Simulation summary

| Formula | System | Theory | Remark | XPS chemical shift of Hf 4f7/2 from the substrate component [eV] |
|---|---|---|---|---|
| clean m-HfO2(-111) | surface Hf atom (bonded to 6 O, and to O of the adsorbate; 1.3 Å below the adsorbate-free surface's top heavy atom) beside intact adsorbed iPrOH, at a coverage of 0.76/nm² | PBEsol ΔSCF on r2SCAN+rVV10 geometries | its lab check passed, but had no case like this; less sure for a transition metal in a compound | 0.04 |